Simulation summary

r²SCAN predicts that AsGaIn$_2$Sb$_2$ (Imm2, #44) (+3.6% biaxial strain in the (010) plane, other dimensions held) has a minimum optical phonon frequency ω$_{min}$ at the Γ point (imaginary modes negative) of 45.70 cm^-1.

r²SCAN gives Cs$_2$Fe$_4$GeO$_9$ (C2, #5) a magnetization M of 0.0 μ_B/atom.